DFT results

a-InGaZnO4 at a low density of 5.53 g/cm³, O atom (bonded to 2 In and 2 Zn; 3.43 Å from the defect) at interstitial H (charge -1; as a hydroxyl; nearest metals Ga at 2.6 Å, Ga at 2.7 Å, Zn at 2.8 Å, In at 2.9 Å and In at 3.0 Å) by r2SCAN meta-GGA (remark: such values missed their lab check; a learned potential made the glass; metals trap two of the electrons, and in HSE06 such forms are almost never as stable as charge +1; includes a lasting rearrangement of the glass) => quadrupole coupling C_Q of ¹⁷O 1.90 MHz, field-gradient asymmetry η 0.22